According to LAK on r²SCAN geometries, the metal with the most spin at an O vacancy (charge +1) in amorphous In-Ga-Zn oxide (In:Ga:Zn = 1:1:4) (remark: not checked against measurements; a learned potential made the glass; the isotropic part lacks core polarization; such forms are almost never the stable ones; most sites may ionize in a larger cell) has an average ⁶⁷Zn A_iso over 10 sites where that is Zn of 294 MHz, a lowest isotropic ⁶⁷Zn hyperfine coupling constant among 10 sites where that is Zn of 219 MHz, a Fermi contact hyperfine constant for ⁶⁷Zn, highest of 10 cases where the site is Zn of 441 MHz and a scatter (1σ) of the isotropic ⁶⁷Zn hyperfine coupling over 10 sites where that is Zn of 76 MHz.
At the HSE06 on r²SCAN geometries level, a Zn atom (neighbours O at 1.88 and 1.89 Å; H at 1.56 Å; nearest metal Zn at 2.93 Å; 1.56 Å from the defect) at an O vacancy with one H 2.5 Å away (charge 0; as H on metal; the missing O was bonded to 1 Ga and 2 Zn; the metals nearest to the vacant site are Ga at 1.7 Å, Zn at 1.8 Å, Zn at 2.2 Å, Ga at 3.5 Å and Zn at 3.6 Å) in amorphous InGaZnO4 of low density (5.24 g/cm³) (remark: not checked against measurements; a learned potential made the glass; the isotropic part lacks core polarization; this form is never the stable one in HSE06) shows an isotropic part of the ⁶⁷Zn hyperfine interaction of -9.8 MHz, a ⁶⁷Zn hyperfine principal value (smallest in magnitude) of -6.5 MHz, a zinc-67 principal hyperfine parameter A of intermediate magnitude of -10.7 MHz and a principal value of A(⁶⁷Zn) with the largest magnitude of -12.4 MHz.
According to LAK on r²SCAN geometries, a Zn atom (neighbours O at 1.90, 1.95 and 2.05 Å; nearest metal Zn at 2.85 Å; 2.08 Å from the defect) with the most spin in its sphere at an O vacancy holding one H (charge 0; as H on metal; the missing O was bonded to 1 Ga and 2 Zn; nearest metals Ga at 1.7 Å, Zn at 2.0 Å, Zn at 2.1 Å, Ga at 2.9 Å and Zn at 3.3 Å) in amorphous Ga-Zn oxide (Ga:Zn = 1:1) (remark: not checked against measurements; a learned potential made the glass; it may ionize in a larger cell; the isotropic part lacks core polarization; this form is never the stable one in HSE06) has an isotropic part of the ⁶⁷Zn hyperfine interaction of 543 MHz, a ⁶⁷Zn hyperfine principal value (smallest in magnitude) of 530 MHz, a zinc-67 principal hyperfine parameter A of intermediate magnitude of 532 MHz and a principal value of A(⁶⁷Zn) with the largest magnitude of 568 MHz.
According to r²SCAN, a Zn atom (neighbours O at 1.94, 1.96 and 2.01 Å; H at 1.78 Å; nearest metal In at 2.86 Å; 1.78 Å from the defect) at an O vacancy with one H 3.4 Å away (charge 0; as H on metal; the missing O was bonded to 1 In, 2 Ga and 1 Zn; the metals nearest to the vacant site are In at 1.8 Å, Zn at 2.0 Å, Ga at 2.5 Å, Ga at 3.2 Å and Ga at 3.3 Å) in amorphous In-Ga-Zn oxide (In:Ga:Zn = 1:2:1) (remark: not checked against measurements; a learned potential made the glass; the isotropic part lacks core polarization; this form is never the stable one in HSE06) has an isotropic part of the ⁶⁷Zn hyperfine interaction of 21.2 MHz, a ⁶⁷Zn hyperfine principal value (smallest in magnitude) of 13.2 MHz, a zinc-67 principal hyperfine parameter A of intermediate magnitude of 14.8 MHz and a principal value of A(⁶⁷Zn) with the largest magnitude of 35.5 MHz.
According to r²SCAN, a Zn atom (neighbours O at 1.91, 1.95, 1.96 and 2.13 Å; nearest metal Zn at 2.82 Å; 4.65 Å from the defect) at an O vacancy (charge +1; the missing O was bonded to 1 Ga and 2 Zn; nearest metals Ga at 1.6 Å, Zn at 1.9 Å, Zn at 2.1 Å, Ga at 2.9 Å and Zn at 3.4 Å) in amorphous Ga-Zn-O with Ga:Zn = 1:2 (remark: not checked against measurements; a learned potential made the glass; the isotropic part lacks core polarization; this form is never the stable one in HSE06) has an isotropic part of the ⁶⁷Zn hyperfine interaction of 9.8 MHz, a ⁶⁷Zn hyperfine principal value (smallest in magnitude) of 9.0 MHz, a zinc-67 principal hyperfine parameter A of intermediate magnitude of 9.5 MHz and a principal value of A(⁶⁷Zn) with the largest magnitude of 10.8 MHz.
At the LAK on r²SCAN geometries level, a Zn atom (neighbours O at 1.94, 1.97, 2.04 and 2.05 Å; nearest metal Ga at 3.18 Å; 5.08 Å from the defect) at an O vacancy holding one H (charge 0; as H on metal; the missing O was bonded to 2 Ga and 1 Zn; nearest metals Ga at 1.9 Å, Ga at 2.1 Å, Zn at 2.5 Å, Zn at 2.8 Å and Zn at 2.8 Å) in amorphous Ga-Zn-O with Ga:Zn = 1:5 (remark: not checked against measurements; a learned potential made the glass; it may ionize in a larger cell; the isotropic part lacks core polarization; this form is never the stable one in HSE06) shows an isotropic part of the ⁶⁷Zn hyperfine interaction of 7.0 MHz, a ⁶⁷Zn hyperfine principal value (smallest in magnitude) of 6.6 MHz, a zinc-67 principal hyperfine parameter A of intermediate magnitude of 6.8 MHz and a principal value of A(⁶⁷Zn) with the largest magnitude of 7.7 MHz.
At the HSE06 on r²SCAN geometries level, a Zn atom (neighbours O at 1.85, 1.87 and 2.10 Å; nearest metal Zn at 2.64 Å; 2.03 Å from the defect) at an O vacancy with one H 3.5 Å away (charge 0; as H on metal; the missing O was bonded to 1 Ga and 3 Zn; the metals nearest to the vacant site are Zn at 1.6 Å, Zn at 2.0 Å, Zn at 2.0 Å, Zn at 2.2 Å and Zn at 3.2 Å) in amorphous indium gallium zinc oxide with an atomic ratio of In:Ga:Zn = 2:1:3 (remark: not checked against measurements; a learned potential made the glass; the isotropic part lacks core polarization; this form is never the stable one in HSE06) shows an isotropic part of the ⁶⁷Zn hyperfine interaction of 46.3 MHz, a ⁶⁷Zn hyperfine principal value (smallest in magnitude) of 38.1 MHz, a zinc-67 principal hyperfine parameter A of intermediate magnitude of 42.5 MHz and a principal value of A(⁶⁷Zn) with the largest magnitude of 58.1 MHz.
According to HSE06 on r²SCAN geometries, a Zn atom (neighbours O at 1.92, 1.95 and 2.03 Å; nearest metal Ga at 2.56 Å; 2.07 Å from the defect) at an O vacancy with one H 3.7 Å away (charge 0; as H on metal; the missing O was bonded to 3 Ga; the metals nearest to the vacant site are Ga at 1.5 Å, Zn at 2.1 Å, Ga at 2.6 Å, Ga at 3.1 Å and In at 4.0 Å) in amorphous indium gallium zinc oxide with an atomic ratio of In:Ga:Zn = 1:4:1 (remark: not checked against measurements; a learned potential made the glass; the isotropic part lacks core polarization; this form is never the stable one in HSE06) has an isotropic part of the ⁶⁷Zn hyperfine interaction of 259 MHz, a ⁶⁷Zn hyperfine principal value (smallest in magnitude) of 243 MHz, a zinc-67 principal hyperfine parameter A of intermediate magnitude of 248 MHz and a principal value of A(⁶⁷Zn) with the largest magnitude of 286 MHz.
At the LAK on r²SCAN geometries level, a Zn atom (neighbours O at 1.95, 1.99 and 2.01 Å; H at 1.76 Å; nearest metal Ga at 3.00 Å; 1.76 Å from the defect) at an O vacancy holding one H (charge 0; as H on metal; the missing O was bonded to 2 Ga and 1 Zn; nearest metals Ga at 1.8 Å, Zn at 2.0 Å, Ga at 2.4 Å, Ga at 2.6 Å and Zn at 3.2 Å) in amorphous Ga-Zn oxide (Ga:Zn = 2:1) (remark: not checked against measurements; a learned potential made the glass; it may ionize in a larger cell; the isotropic part lacks core polarization; this form is never the stable one in HSE06) shows an isotropic part of the ⁶⁷Zn hyperfine interaction of 63.2 MHz, a ⁶⁷Zn hyperfine principal value (smallest in magnitude) of 58.9 MHz, a zinc-67 principal hyperfine parameter A of intermediate magnitude of 60.0 MHz and a principal value of A(⁶⁷Zn) with the largest magnitude of 70.7 MHz.